PtAl2 [Fm-3m], fluorite-type structure, in tension along [210], other stresses relaxed by r2SCAN meta-GGA (remark: past the first instability in r2SCAN) → strain energy at 25% tensile strain 320.7 meV/atom, strain energy at 27.5% tensile strain 379.9 meV/atom, strain energy at 30% tensile strain 441.2 meV/atom, strain energy at 32.5% tensile strain 503.4 meV/atom, strain energy at 35% tensile strain 565.4 meV/atom, strain energy at 37.5% tensile strain 625.3 meV/atom
Mo (molybdenum) [Im-3m], ordered alloy with Zn substituting for 1 of 16 Mo atoms, neutral Mo15Zn supercell, space group Pm-3m, uniaxial tension along [100], transverse stresses relaxed by r2SCAN meta-GGA → strain energy at 1% tensile strain 1.6 meV/atom, strain energy at 2.5% tensile strain 9.9 meV/atom, strain energy at 5% tensile strain 37.2 meV/atom, strain energy at 7.5% tensile strain 78.0 meV/atom, strain energy at 10% tensile strain 129.0 meV/atom, strain energy at 12.5% tensile strain 185.7 meV/atom
TiN (titanium mononitride) [Fm-3m], ordered alloy with Hf substituting for 1 of 8 Ti atoms, neutral Ti7HfN8 cell of symmetry Fm-3m, in tension along [100], other stresses relaxed by r2SCAN meta-GGA → strain energy at 13.8% tensile strain 187.6 meV/atom, strain energy at 15% tensile strain 211.9 meV/atom, strain energy at 17.5% tensile strain 259.6 meV/atom
Al3Sc (scandium trialuminide) [Pm-3m], L1₂ structure, shear on (001) along [100], all other stresses relaxed by r2SCAN meta-GGA (remark: past the first instability in r2SCAN) → energy increase ΔE relative to the unsheared crystal at 24.5% shear strain 179.7 meV/atom, energy increase ΔE relative to the unsheared crystal at 28% shear strain 217.5 meV/atom, energy increase ΔE relative to the unsheared crystal at 29.8% shear strain 235.9 meV/atom
NbAl3 [I4/mmm], D022 structure, in biaxial tension in (100), equal strains in the plane, free along its normal by r2SCAN meta-GGA (remark: past the first instability in r2SCAN) → elastic strain energy per atom under a biaxial strain of 10% 211.5 meV/atom, elastic strain energy per atom under a biaxial strain of 11% 247.1 meV/atom, elastic strain energy per atom under a biaxial strain of 12% 282.9 meV/atom, elastic strain energy per atom under a biaxial strain of 14% 329.6 meV/atom
KTaO3 (potassium tantalum oxide) [Pm-3m], cubic perovskite, ideal tensile test along [111], cell free to relax under zero stress in the other components by r2SCAN meta-GGA (remark: run without spin, though a magnetic state lies lower at the highest stress; past the first instability in r2SCAN) → strain energy at 1% tensile strain 1.1 meV/atom, strain energy at 2.5% tensile strain 6.7 meV/atom, strain energy at 5% tensile strain 26.1 meV/atom, strain energy at 7.5% tensile strain 57.5 meV/atom, strain energy at 10% tensile strain 100.1 meV/atom, strain energy at 12.5% tensile strain 153.3 meV/atom
NbN (niobium mononitride) [Fm-3m], pure shear stress on the (001) plane in the [100] direction by r2SCAN meta-GGA (remark: in r2SCAN the structure is unstable, or nearly so, even before it's strained) → energy increase ΔE relative to the unsheared crystal at 1.4% shear strain 0.4 meV/atom, energy increase ΔE relative to the unsheared crystal at 3.5% shear strain 2.9 meV/atom, energy increase ΔE relative to the unsheared crystal at 7% shear strain 12.4 meV/atom, energy increase ΔE relative to the unsheared crystal at 8.8% shear strain 19.1 meV/atom, energy increase ΔE relative to the unsheared crystal at 10.5% shear strain 26.7 meV/atom, energy increase ΔE relative to the unsheared crystal at 11% shear strain 28.8 meV/atom
AlN [P63mc], ordered alloy with C on 1 of 8 Al sites, wurtzite structure, neutral Al7CN8 cell of symmetry Cm, in tension along [0001], other stresses relaxed by r2SCAN meta-GGA (remark: the cell distorts with no load, and only one orientation of that was followed) → strain energy at 1% tensile strain 1.0 meV/atom, strain energy at 2.5% tensile strain 6.2 meV/atom, strain energy at 5% tensile strain 25.1 meV/atom, strain energy at 7.5% tensile strain 56.2 meV/atom, strain energy at 10% tensile strain 97.9 meV/atom, strain energy at 12.5% tensile strain 146.2 meV/atom
VAl3 (vanadium trialuminide) [I4/mmm], D0₂₂, ideal shear in the (010)[100] system, relaxed (other stresses zero) by r2SCAN meta-GGA → energy increase ΔE relative to the unsheared crystal at 21% shear strain 261.1 meV/atom, energy increase ΔE relative to the unsheared crystal at 24.5% shear strain 340.8 meV/atom, energy increase ΔE relative to the unsheared crystal at 28% shear strain 421.7 meV/atom, energy increase ΔE relative to the unsheared crystal at 31.5% shear strain 502.6 meV/atom
W (wolfram) [Im-3m], ordered alloy with Sn substituting for 1 of 16 W atoms, neutral W15Sn supercell, space group Pm-3m, uniaxial tension along [100], transverse stresses relaxed by r2SCAN meta-GGA → strain energy at 15% tensile strain 248.8 meV/atom, strain energy at 17.5% tensile strain 304.7 meV/atom, strain energy at 20% tensile strain 357.1 meV/atom
RuSi (ruthenium monosilicide) [Pm-3m], pure shear stress on the (001) plane in the [100] direction by r2SCAN meta-GGA (remark: past the first instability in r2SCAN) → energy increase ΔE relative to the unsheared crystal at 35% shear strain 438.2 meV/atom
TaN [P-6m2], WC-type structure, in tension along [2-1-13], other stresses relaxed by r2SCAN meta-GGA (remark: past the first instability in r2SCAN) → strain energy at 15% tensile strain 300.2 meV/atom, strain energy at 17.5% tensile strain 376.8 meV/atom, strain energy at 20% tensile strain 452.7 meV/atom, strain energy at 22.5% tensile strain 525.7 meV/atom
BeO (beryllia) [P63mc], wurtzite phase, under uniaxial tensile stress in the [2-1-10] direction by r2SCAN meta-GGA → strain energy at 15% tensile strain 141.1 meV/atom, strain energy at 17.5% tensile strain 181.4 meV/atom, strain energy at 20% tensile strain 223.6 meV/atom
CuBe [Pm-3m], in shear on (110) along [1-11], other stresses relaxed by r2SCAN meta-GGA (remark: the structure may change to another form before the highest stress) → energy increase ΔE relative to the unsheared crystal at 20.1% shear strain 38.4 meV/atom, energy increase ΔE relative to the unsheared crystal at 21% shear strain 40.8 meV/atom, energy increase ΔE relative to the unsheared crystal at 24.5% shear strain 50.7 meV/atom, energy increase ΔE relative to the unsheared crystal at 26.2% shear strain 56.0 meV/atom, energy increase ΔE relative to the unsheared crystal at 28% shear strain 61.2 meV/atom
RhAl [Pm-3m], in tension along [110], other stresses relaxed by r2SCAN meta-GGA (remark: past the first instability in r2SCAN) → strain energy at 25% tensile strain 465.2 meV/atom, strain energy at 27.5% tensile strain 530.2 meV/atom, strain energy at 30% tensile strain 593.7 meV/atom
Ti2AlN [P63/mmc], MAX-phase structure, in tension along [0001], other stresses relaxed by r2SCAN meta-GGA → strain energy at 1% tensile strain 1.1 meV/atom, strain energy at 2.5% tensile strain 6.8 meV/atom, strain energy at 5% tensile strain 26.2 meV/atom, strain energy at 7.5% tensile strain 56.9 meV/atom, strain energy at 10% tensile strain 97.3 meV/atom, strain energy at 12.5% tensile strain 145.4 meV/atom
Sn (elemental tin) [I41/amd], β-tin-type (A5) structure, tensile loading along [001] with all remaining stresses relaxed to zero by r2SCAN meta-GGA (remark: past the first instability in r2SCAN) → strain energy at 20% tensile strain 102.6 meV/atom
Si [P63/mmc], hexagonal-diamond structure, in shear on (10-10) along [-12-10], other stresses relaxed by r2SCAN meta-GGA → energy increase ΔE relative to the unsheared crystal at 21% shear strain 171.0 meV/atom, energy increase ΔE relative to the unsheared crystal at 24.5% shear strain 219.1 meV/atom, energy increase ΔE relative to the unsheared crystal at 28% shear strain 267.9 meV/atom, energy increase ΔE relative to the unsheared crystal at 31.5% shear strain 314.3 meV/atom
Zr [P63/mmc], in shear on (10-10) along [-12-10], other stresses relaxed by r2SCAN meta-GGA → energy increase ΔE relative to the unsheared crystal at 8.8% shear strain 22.8 meV/atom, energy increase ΔE relative to the unsheared crystal at 9.6% shear strain 26.6 meV/atom, energy increase ΔE relative to the unsheared crystal at 10.5% shear strain 30.2 meV/atom, energy increase ΔE relative to the unsheared crystal at 14% shear strain 41.3 meV/atom
Re [P63/mmc], in shear on (0001) along [1-100], other stresses relaxed by r2SCAN meta-GGA (remark: in r2SCAN the structure is unstable, or nearly so, even before it's strained) → energy increase ΔE relative to the unsheared crystal at 8.4% shear strain 47.4 meV/atom, energy increase ΔE relative to the unsheared crystal at 8.8% shear strain 50.9 meV/atom, energy increase ΔE relative to the unsheared crystal at 9.2% shear strain 55.1 meV/atom, energy increase ΔE relative to the unsheared crystal at 9.6% shear strain 59.1 meV/atom, energy increase ΔE relative to the unsheared crystal at 10.5% shear strain 66.3 meV/atom
ZrSi2 (zirconium disilicide) [Cmcm], C49 phase (c < a < b setting), uniaxial tension along [001], lateral stresses relaxed by r2SCAN meta-GGA → strain energy at 1% tensile strain 1.3 meV/atom, strain energy at 2.5% tensile strain 8.0 meV/atom, strain energy at 5% tensile strain 31.0 meV/atom, strain energy at 7.5% tensile strain 65.8 meV/atom
MgF2 [P42/mnm], rutile-type structure, in tension along [001], other stresses relaxed by r2SCAN meta-GGA → strain energy at 15% tensile strain 101.6 meV/atom, strain energy at 17.5% tensile strain 132.0 meV/atom
CdS (cadmium(II) sulfide) [F-43m], tensile loading in the [100] direction, uniaxial stress state by r2SCAN meta-GGA → strain energy at 15% tensile strain 60.9 meV/atom, strain energy at 17.5% tensile strain 85.6 meV/atom, strain energy at 20% tensile strain 115.1 meV/atom, strain energy at 22.5% tensile strain 149.6 meV/atom
WSe2 (tungsten(IV) selenide) [P63/mmc], 2H structure, (0001)[1-100] shear strain applied, other strain components free to relax by r²SCAN+rVV10 → energy increase ΔE relative to the unsheared crystal at 6.1% shear strain 3.0 meV/atom, energy increase ΔE relative to the unsheared crystal at 7% shear strain 3.7 meV/atom, energy increase ΔE relative to the unsheared crystal at 10.5% shear strain 4.5 meV/atom
TaAl3 (tantalum trialuminide) [I4/mmm], D0_22 structure, biaxial tension in (110) with ε₁₁ = ε₂₂, σ₃₃ = 0 along the plane normal by r2SCAN meta-GGA (remark: past the first instability in r2SCAN) → elastic strain energy per atom under a biaxial strain of 14% 471.3 meV/atom, elastic strain energy per atom under a biaxial strain of 16% 581.8 meV/atom, elastic strain energy per atom under a biaxial strain of 18% 696.0 meV/atom, elastic strain energy per atom under a biaxial strain of 20% 812.1 meV/atom, elastic strain energy per atom under a biaxial strain of 22% 928.8 meV/atom, elastic strain energy per atom under a biaxial strain of 24% 1045.2 meV/atom
Pd2Al3 [P-3m1], D5₁₃ structure, uniaxial tension along [10-10], all other stress components relaxed by r2SCAN meta-GGA → strain energy at 1% tensile strain 0.9 meV/atom, strain energy at 2.5% tensile strain 5.5 meV/atom, strain energy at 5% tensile strain 20.2 meV/atom, strain energy at 7.5% tensile strain 42.2 meV/atom, strain energy at 10% tensile strain 69.6 meV/atom, strain energy at 12.5% tensile strain 100.6 meV/atom
CuZn [Pm-3m], tensile loading in the [100] direction, uniaxial stress state by r2SCAN meta-GGA → strain energy at 7.5% tensile strain 3.1 meV/atom
BaF2 (barium difluoride) [Fm-3m], CaF2 prototype, tensile axis ∥ [100], all other σij = 0 by r2SCAN meta-GGA → strain energy at 15% tensile strain 91.6 meV/atom
LiF (lithium fluoride) [Fm-3m], tensile loading in the [110] direction, uniaxial stress state by r2SCAN meta-GGA (remark: past the first instability in r2SCAN) → strain energy at 15% tensile strain 55.2 meV/atom, strain energy at 17.5% tensile strain 70.9 meV/atom, strain energy at 20% tensile strain 87.3 meV/atom, strain energy at 22.5% tensile strain 104.3 meV/atom, strain energy at 25% tensile strain 121.5 meV/atom, strain energy at 27.5% tensile strain 139.0 meV/atom
Pt2Si (diplatinum silicide) [I4/mmm], pure shear stress on the (010) plane in the [100] direction by r2SCAN meta-GGA → energy increase ΔE relative to the unsheared crystal at 1.4% shear strain 1.6 meV/atom, energy increase ΔE relative to the unsheared crystal at 2.4% shear strain 5.0 meV/atom, energy increase ΔE relative to the unsheared crystal at 3% shear strain 7.4 meV/atom, energy increase ΔE relative to the unsheared crystal at 3.5% shear strain 10.2 meV/atom, energy increase ΔE relative to the unsheared crystal at 3.9% shear strain 12.9 meV/atom
CuI (cuprous iodide) [F-43m], pure shear stress on the (111) plane in the [11-2] direction by r2SCAN meta-GGA → energy increase ΔE relative to the unsheared crystal at 21% shear strain 35.5 meV/atom, energy increase ΔE relative to the unsheared crystal at 24.5% shear strain 46.5 meV/atom, energy increase ΔE relative to the unsheared crystal at 28% shear strain 58.5 meV/atom, energy increase ΔE relative to the unsheared crystal at 31.5% shear strain 71.1 meV/atom, energy increase ΔE relative to the unsheared crystal at 35% shear strain 84.3 meV/atom, energy increase ΔE relative to the unsheared crystal at 38.5% shear strain 97.9 meV/atom
HfC (hafnium monocarbide) [Fm-3m], pure shear stress on the (111) plane in the [11-2] direction by r2SCAN meta-GGA → energy increase ΔE relative to the unsheared crystal at 1.4% shear strain 1.6 meV/atom, energy increase ΔE relative to the unsheared crystal at 3.5% shear strain 9.8 meV/atom, energy increase ΔE relative to the unsheared crystal at 7% shear strain 39.5 meV/atom, energy increase ΔE relative to the unsheared crystal at 10.5% shear strain 88.8 meV/atom, energy increase ΔE relative to the unsheared crystal at 14% shear strain 156.8 meV/atom, energy increase ΔE relative to the unsheared crystal at 17.5% shear strain 242.2 meV/atom